Calcium substituting for silicon (CaSi) in 3C-silicon carbide was studied in hybrid DFT (HSE06) (remark: this charge state isn't settled), where its closest calcium–carbon distance, charge state +2 equals 2.27 Å and its displacement of Ca from the lattice site in charge state +2 equals 0.01 Å.
Substitutional calcium (CaC) in carbon (C) (#227) was studied in DD-RSH-CAM, where its closest calcium–carbon distance, charge state +2 equals 1.94 Å, its displacement of Ca from the lattice site in charge state +2 equals 0.20 Å, its closest calcium–carbon distance, charge state +1 equals 1.82 Å, its displacement of Ca from the lattice site in charge state +1 equals 0.54 Å, its closest calcium–carbon distance, charge state 0 equals 1.82 Å and its displacement of Ca from the lattice site in charge state 0 equals 0.50 Å.